Simulation summary

wurtzite GaN (P63mc), Ni on Ga's site, charge 0, spin 3/2, about C3v symmetry, nucleus: Ga with 4 N at 1.94 to 1.96 Å, 3.17 Å from the atom with the most spin, mean of 3 alike, the lower in isotropic coupling's size of 2 such by DD-PBE0 on HSE06 geometries → quadrupole coupling eQVzz/h of ⁶⁹Ga 2.74 MHz, net spin on the atom (in its Voronoi cell) 0.005 electrons